dissociative (e,2e) ionization of gas-phase Ru(C6H6)(C4H6) to C6H6⁺ and neutral Ru(C4H6), ligand: butadiene
functional: r2SCAN-D4//ωB97X-D3(BJ)
remark: not checked against measurements
thermochemical threshold energy at 0 K: 12.11 eV

hydroxylated α-Al2O3(0001) (15.3 bridging OH/nm²), band of the bend of OH bonded to two Al (the highest in wavenumber of 4 such; one mode per cell) at the reacting site before the step O-H* + SiMe3Cl → O-SiMe3* + HCl, in-plane cell area of 1.4 nm²
functional: DFT-PBEsol
remark: not checked against measurements
infrared intensity (per cell, field normal to the surface): 16 km/mol